With PET-MAD, by classical dynamics at 300 K, we obtain for intermetallic Co2Al5 (P63/mmc) (temperature: 1600) a linear expansion coefficient α at 300 K from uMLIP molecular dynamics of 11.4 10⁻⁶/K.
Calculations on FeSi17N24 (Pm) (temperature: 1600) with PET-OMat, by classical dynamics at 300 K yield a linear expansion coefficient α at 300 K from uMLIP molecular dynamics of 4.3 10⁻⁶/K.
Calculations on copper germanide (CuGe64) (R-3m) (temperature: 1200) with PET-MAD, by classical dynamics at 300 K yield a linear expansion coefficient α at 300 K from uMLIP molecular dynamics of 7.6 10⁻⁶/K.
Calculations on cesium potassium copper arsenide (CsK4CuAs2) (P63/mmc) (temperature: 1200) with PET-MAD, by classical dynamics at 300 K yield a linear expansion coefficient α at 300 K from uMLIP molecular dynamics of 30.1 10⁻⁶/K.
With PET-MAD, by classical dynamics at 300 K, we obtain for RbAg3Al2 (Cmcm) (temperature: 1600) a linear expansion coefficient α at 300 K from uMLIP molecular dynamics of 24.5 10⁻⁶/K.
Calculations on Y3As2Te (P-3m1) (temperature: 1200) with PET-MAD, by classical dynamics at 300 K yield a linear expansion coefficient α at 300 K from uMLIP molecular dynamics of 11.3 10⁻⁶/K.